Computed values

Task: estimate the r2SCAN meta-GGA result for Al on the Si site (site 5 of 5) in W3Si5C8 (Cm) (1 in 10).
Answer: lattice parameter a 19.93 Å, cell parameter along the b axis 3.217 Å, unit cell dimension c 5.837 Å, average nearest-neighbor distance at the 4-coordinate dopant site 1.954 Å and relative change in mean atomic volume 0.996 %